Calculated properties

With DFT (r2SCAN), we obtain for Sc4Sb3Se (Cmmm) a theoretical band-gap energy of 0.00 eV.

Calculations on orthorhombic CrVO4 (Cmcm) with hybrid DFT (HSE06) yield a phonon mean free path at 50% cumulative lattice thermal conductivity at 300 K (BTE, HSE06) of 75.0 nm, a 4ph share of the total scattering rate of heat-carrying phonons at 300 K (HSE06 phonon BTE) of 3.2 % and a HSE06 lattice thermal conductivity for 50 nm grains normalized to the bulk value at 300 K of 42.2 %.